Calculated properties

## amorphous SiO2 slab bearing 4.1 OH per square nanometer of surface, gain peak (mostly the O-H stretch of hydrogen-bonded OH bonded to Si) in the infrared difference spectrum (after less before, reacting groups only, field normal to the surface, 20 cm-1 line width) of the step (O)2Hf(NEtMe)2* + H2O → (O)2Hf(NEtMe)(OH)* + HNEtMe (earlier: Hf(NEtMe)4 binds at O-H and loses NEtMe as HNEtMe, then the grafted group loses NEtMe as HNEtMe to another O-H), lateral cell size 1.5 nm²
r2SCAN+rVV10 results
remark: not checked against measurements; one small patch, and a learned potential made the glass; the product may have lower forms
IR intensity gain per cell, expressed as a single line of equal peak height: 11 km/mol

## acetylacetone (enol) adsorbed on bare amorphous Al2O3, non-dissociative adsorption, θ = 0.90 nm⁻²
r2SCAN+rVV10 results
remark: not checked against measurements; one small patch, and a learned potential made the glass; at best metastable, as a reacted form is lower in r2SCAN+rVV10
adsorption energy (negative if bound): -2.19 eV

## InGaZnO4:Lu (R3m) at a doping concentration of 7.7×10²⁰ cm⁻³ (6.25% of Ga replaced), ordered uncharged dopants in a crystal with separate gallium and zinc layers, r2SCAN-optimized lattice of the undoped material, spin-orbit effects ignored
TASK on r2SCAN geometries results
remark: not checked against measurements
rms electron–impurity matrix element times supercell volume at momentum transfer 0.60 Å⁻¹, 1.09 eV from the band edge: 49 eV Å³

## lanthanum interstitial in amorphous TiSi, inserted into the largest voids, then relaxed, average over sites
r2SCAN results
remark: not checked against measurements; a learned potential made the glass
insertion energy relative to bulk La: 0.97 eV

## amorphous HfO2 on single-layer MoS2, Mo atom (bonded to 5 S at 2.38 to 2.40 Å and 1 Cl at 2.47 Å; bonded to the added Cl; 3.1 Å into the monolayer MoS2 from the interface) at Cl on S's site with added H (charge +1; spin moment 1 μB; 0.6 Å into the monolayer MoS2 from the interface) in a stack
HSE06 on HSE06+D3(BJ) geometries results
remark: one small model of the interface
IAO atomic charge of molybdenum in the electronic ground state: 0.43 e

## reaction Mo(C6H6)2* → Mo(cyclo[CCHCHCHCHCH])(C6H6)* + H* on Mo/Si-terminated tetragonal MoSi2(110)
rev-vdW-DF2 results
remark: this method puts whole depositions too far uphill
reaction energy with each species adsorbed separately: -1.82 eV

## SiICH3* dissociation into SiCH3* and I* on the Si-terminated C49-TiSi2(021) surface (a < c < b)
harmonic transition-state theory on optB88-vdW//rev-vdW-DF2 results
remark: the same calculation in rev-vdW-DF2 missed its lab check on barriers; only an estimate, as no saddle converged
base-10 logarithm of the forward reaction rate constant in s⁻¹ at 200 °C: 10.8
base-10 logarithm of the forward reaction rate constant in s⁻¹ at 300 °C: 11.1
base-10 logarithm of the forward reaction rate constant in s⁻¹ at 400 °C: 11.4
log10 of the reverse rate constant in s⁻¹ at 300 °C, per site at unit coverages: 5.1

## Y–Gd co-doped polar o-phase ZrO2 (Pca2_1) with Y on 3.12% and Gd on 3.12% of cation sites, compensated by vacancies on 1.56% of O sites, at zero stress, one Zr30YGdO63 SQS realization, spatially uniform switching, roles of polar and spacer layers exchanged
LDA results
remark: not checked against measurements
barrier height for polarization switching: 28.9 meV per formula unit
E_reversed − E_initial (dopants fixed in place): 17.3 meV per formula unit
Psp (half the switching charge along c): 49.6 μC/cm2

## the reaction Zr(CH2)(CH3)Cp2* → Zr(CH3)Cp2* + CH2* on Si-terminated ZrSi2(021) (axes c < a < b)
rev-vdW-DF2 results
remark: this method puts whole depositions too far uphill
reaction energy with each species adsorbed separately: -0.02 eV

## cubic AlOs [Pm-3m, no. 221], lithium on the osmium site
optB86b-vdW on r2SCAN geometries results
remark: not checked against measurements
solution energy of Li relative to bulk Li and bulk Os: 0.34 eV

## 2H-MoTe2 (space group P63/mmc) with Nb replacing 4.17% of the Mo atoms (5.4×10²⁰ cm⁻³), layered crystal in bulk form, ordered neutral dopants, lattice vectors from the r2SCAN+rVV10-relaxed undoped crystal
r2SCAN on r2SCAN+rVV10 geometries results
remark: the same calculation in HSE06 missed its lab check
change in m_opt with SOC relative to without SOC (undoped host, RBA, matched hole density): -1 %

## MgO, complex of gallium on the magnesium site and gallium on the magnesium site, charge +1, spin 1/2, about C2v symmetry, nucleus: O with 2 Ga at 2.03 to 2.27 Å and 4 Mg at 2.05 to 2.21 Å, 2.27 Å from the atom with the most spin, mean of 2 alike
r2SCAN on HSE06 geometries results
remark: this charge is never the stable one
¹⁷O nuclear quadrupole coupling e²Qq/h: -2.29 MHz
N↑ − N↓ in the atom's Voronoi cell: 0.078 electrons

## amorphous HfO2 on single-layer WS2, Hf atom (bonded to 5 O at 1.91 to 2.18 Å and 1 Cl at 2.74 Å; bonded to the added Cl; 2.3 Å into the amorphous HfO2 from the interface) at an O dangling bond (backed by two Hf) with Cl in place of the O (charge 0; 1.0 Å into the amorphous HfO2 from the interface) in a stack
PBEsol ΔSCF on HSE06+D3(BJ) geometries results
remark: atoms' shifts narrowly missed their lab check; one small model of the interface; the frozen core made Hf's shifts 21% too large in test molecules
Hf 4f binding energy shift with respect to the same atom without the defect: -0.02 eV
initial-state contribution to the Hf 4f core-level shift relative to the same atom without the defect: 0.02 eV
final-state contribution to the Hf 4f core-level shift relative to the same atom without the defect: -0.04 eV

## NiCl2(10-14) plus one NiCl2 unit, reaction Ni* + 2 Cl* + 2 C2H6(g) → Ni(C2H5)2(g) + 2 HCl(g) at the added Ni atom (originally bonded to 4 Cl), lateral cell area of 1.44 nm²
ωB97M-V//r2SCAN+rVV10 results
remark: r2SCAN+rVV10 missed its lab check on which materials etch
overall reaction energy per atom removed: 4.87 eV

## third transition state in the aqueous cleavage of the Si-H bond of SiH2(CH3)-H (a cluster model of hydrogen-rich SiC or SiCO) by OH⁻, 3 further explicit waters, etchant at 1 mol/L, associative path; at this point: H transfer
ωB97M-V/SMD//B3LYP-D4 results
IAO partial charge of the central Si: 1.21 e
IAO-derived partial atomic charge on the H being displaced: -0.43 e

## monoclinic-phase HfO2(-111) without adsorbates, one impact of a neutral 50 eV Ar atom, incident at 75° from the normal, on a line that passes 0.52 Å from O at the top and 1.84 Å from Hf 0.9 Å below the top, slab at 0 K, at the moment of the greatest force on the projectile
RPBE on r2SCAN geometries results
remark: not checked against measurements; one trajectory, not a mean
potential energy change ΔE_pot from the resting slab and far-off projectile: 14.64 eV

## 4H-SiC, complex of scandium on the silicon site and scandium on the silicon site, 4H polytype, charge -1, spin 1/2, on the quasi-cubic site of Si and the quasi-cubic site of Si, about C1 symmetry, nucleus: C with 4 Si at 1.89 to 1.92 Å, 3.02 Å from the atom with the most spin
r2SCAN on HSE06 geometries results
N↑ − N↓ in the atom's Voronoi cell: 0.033 electrons

## Al(iPr-amd)(C2H5)2 adsorbed on Al/Cu-terminated η2-CuAl(001) (axes b < c < a), iPr-amd: N,N'-diisopropylacetamidinate
rev-vdW-DF2 results
remark: this method missed its lab check on binding energies; some starts fell apart, so it may be short-lived
adsorption free energy in the harmonic approximation at 200 °C and 10 Pa: 0.56 eV
adsorption free energy in the harmonic approximation at 300 °C and 10 Pa: 0.94 eV
adsorption free energy in the harmonic approximation at 400 °C and 10 Pa: 1.32 eV

## GaN, complex of lithium on the gallium site and lithium at an interstitial site, charge -1, atom: N with 3 Ga at 1.90 to 1.92 Å and 2 Li at 1.90 to 2.23 Å, 1.9 Å from the defect
r2SCAN ΔSCF results
remark: such values missed their lab check
N 1s XPS chemical shift relative to the defect-free host: -1.06 eV
N 1s BE shift due to initial-state effects, relative to the perfect lattice: -1.15 eV
screening contribution to the N 1s binding-energy shift with respect to the pristine crystal: 0.09 eV

## rutile TiO2 [P42/mnm, no. 136], osmium on the titanium site, total magnetic moment 1 μB for q = +3 and 2 μB for q = +2
HSE06 results
remark: depends on the cell's size; such values missed their lab check
reorganisation energy λ for q = +3, starting at the q = +2 equilibrium geometry: 0.79 eV
Huang-Rhys parameter for charge state +3, from the relaxed geometry of charge state +2: 16
1D effective phonon energy ħΩ, charge +3, +3/+2 CCD: 41 meV
reorganisation energy λ for q = +2, starting at the q = +3 equilibrium geometry: 0.75 eV
Huang-Rhys parameter for charge state +2, from the relaxed geometry of charge state +3: 15
1D effective phonon energy ħΩ, charge +2, +3/+2 CCD: 41 meV

## the reaction O2* → 2 O* on Ir(211) precovered with 1.6 hfac per nm², 1.82 nm² cell, hfac: hexafluoroacetylacetonate
harmonic transition-state theory on r2SCAN+rVV10//rev-vdW-DF2 results
remark: the same calculation in rev-vdW-DF2 missed its lab check on clean surfaces' barriers; any barrier to entering the layer is left out
common logarithm of the reaction probability per surface collision from the gas phase at 300 °C, layer blocking not included: 0.0

## A-type La2O3, cobalt on the lanthanum site, total spin moment of 3 μB in the -1 charge state and 2 μB in the -2 charge state, with a metastable structure in the -2 charge state
HISS results
remark: it has rearranged away from the named sites; one vibration describes it poorly; from an extrapolated curve; such values missed their lab check
Huang-Rhys parameter for charge state -2, from the relaxed geometry of charge state -1: 72

## amorphous Ga2O3 (a-Ga2O3), Ga atom (bonded to 4 O; to 5 O without the defect; 2.27 Å from the defect) at an O vacancy holding one H (charge +1; as H on metal; the missing O was bonded to 3 Ga; nearest metals Ga at 1.7 Å, Ga at 2.1 Å, Ga at 2.3 Å, Ga at 3.3 Å and Ga at 3.3 Å)
LAK on r2SCAN geometries results
remark: such values missed their lab check; a learned potential made the glass
gallium-71 quadrupolar coupling C_Q: 31.9 MHz

## amorphous oxide with a metal composition of In:Ga:Zn = 2:3:1, Ga atom (bonded to 4 O at 1.81 to 1.89 Å) (the 2nd highest in coupling of 3 such), non-defective cell, melt-quench realization 4
r2SCAN with semicore states results
remark: such values missed their lab check; a learned potential made the glass
gallium-71 quadrupolar coupling C_Q: -19.5 MHz